ordered Hf0.5Zr0.5O2 [No. 65] by DFT-PBEsol → bulk modulus 216 GPa
Li4Ag2ZnGe [No. 160] by SevenNet-0 (machine-learned potential) → bulk modulus 45 GPa